Computed values

aqueous-phase scission of the silicon–oxygen bond in Si(OH)F₂-OSiH₃ (a molecular model for SiO₂) by HF, with 6 extra explicit water molecules and 1 M etchant, via an associative route | B3LYP-D4/C-PCM (remark: this method missed its lab check) | Gibbs energy rise at 25 °C (between the two points that set ωB97M-V's barrier) 48.2 kJ/mol